Calculated properties

compound, system, method, remark, result
Si vacancy–H complex near the Si₂N₂O/Si(001) interface, 3.5 Å into the Si from interface 1, HISS, one site in one model; a nearby site is lower; a lower state of another sort isn't counted; a broken-symmetry spin state; not checked against measurements, binding energy (positive if bound) relative to a free H atom (charge -1 before and after) 3.36 eV; binding energy (positive if bound) relative to a free H atom (Fermi level at the CBM of Si) 3.36 eV
Pt on Si's site with added H near the interface of Si3N4 on Si(001), 3.9 Å into the Si from interface 1, HISS, one site in one model; not checked against measurements, binding energy (positive if bound) relative to a free H atom (charge +1 before and after) 2.33 eV; binding energy (positive if bound) relative to a free H atom (charge 0 before and after) 2.09 eV; binding energy (positive if bound) relative to a free H atom (charge -1 before and after) 2.47 eV; binding energy (positive if bound) relative to a free H atom (charge -2 before and after) 2.51 eV; binding energy (positive if bound) relative to a free H atom (Fermi level at the VBM of Si) 2.33 eV; binding energy (positive if bound) relative to a free H atom (Fermi level at mid-gap of Si) 2.09 eV
N on O's site with added H near the interface of amorphous Al2O3 on amorphous InGaZnO4, 6.5 Å into the amorphous InGaZnO4 from interface 1, DFT-HSE06, one site in one model; the passivant doesn't stay bonded at the defect; not checked against measurements, binding energy (positive if bound) relative to a free H atom (charge 0 before and after) 4.26 eV; binding energy (positive if bound) relative to a free H atom (Fermi level at the CBM of amorphous InGaZnO4) 3.12 eV
Si dangling bond (backed by three Si) with added H near the interface of SiO2 on Si0.75Ge0.25(001) strained to Si, 0.8 Å into the Si0.75Ge0.25 from interface 2, DFT-r2SCAN, one site in one model; a lower structure may be missing; the same calculation in HSE06 missed its lab check, binding energy (positive if bound) relative to a free H atom (charge 0 before and after) 3.38 eV; binding energy (positive if bound) relative to a free H atom (Fermi level at the VBM of Si0.75Ge0.25) 3.38 eV; binding energy (positive if bound) relative to a free H atom (Fermi level at mid-gap of Si0.75Ge0.25) 3.38 eV; binding energy (positive if bound) relative to a free H atom (Fermi level at the CBM of Si0.75Ge0.25) 3.25 eV
W_Zn with added H near the a-Al₂O₃/a-InGaZn₄O₇ interface, 0.0 Å into the amorphous Al2O3 from interface 1, DFT-HSE06, one site in one model; includes a wider rearrangement of the stack; not checked against measurements, binding energy (positive if bound) relative to a free H atom (charge +2 before and after) 2.27 eV
N_O with added H near the a-HfO₂/a-InGa₃Zn₂O₈ interface, 2.3 Å into the amorphous InGa3Zn2O8 from interface 1, DFT-HSE06, one site in one model; includes a wider rearrangement of the stack; not checked against measurements, binding energy (positive if bound) relative to a free H atom (charge +2 before and after) 3.58 eV; binding energy (positive if bound) relative to a free H atom (charge +1 before and after) 3.39 eV; binding energy (positive if bound) relative to a free H atom (charge 0 before and after) 4.73 eV; binding energy (positive if bound) relative to a free H atom (Fermi level at the CBM of amorphous InGa3Zn2O8) 4.40 eV
Si_In with added H near the a-HfO₂/a-In₂O₃ interface, 3.1 Å into the amorphous In2O3 from interface 1, DFT-r2SCAN, one site in one model; includes a wider rearrangement of the stack; its depth differs with its charge; not checked against measurements, binding energy (positive if bound) relative to a free H atom (Fermi level at the VBM of amorphous In2O3) 4.85 eV; binding energy (positive if bound) relative to a free H atom (Fermi level at mid-gap of amorphous In2O3) 4.18 eV
B on Si's site with added H near the interface of pseudomorphic Si0.75Ge0.25 on Si(001), 0.7 Å into the Si from interface 1, DFT-r2SCAN, one site in one model; not checked against measurements, binding energy (positive if bound) relative to a free H atom (Fermi level at the VBM of Si0.75Ge0.25) 1.89 eV; binding energy (positive if bound) relative to a free H atom (Fermi level at mid-gap of Si0.75Ge0.25) 1.60 eV; binding energy (positive if bound) relative to a free H atom (Fermi level at the CBM of Si0.75Ge0.25) 1.32 eV